Calculated properties

Task: estimate the r2SCAN+rVV10 result for Be-doped rocksalt Zn0.67Mg0.33O with 16.7% of the cation sites substituted (zero pressure, one Zn24Mg16Be8O48 SQS).
Answer: mean Bader charge on Zn atoms 1.32 e, mean Bader charge on Mg atoms 1.75 e, mean Bader charge on Be atoms 1.76 e and mean Bader charge on O atoms -1.54 e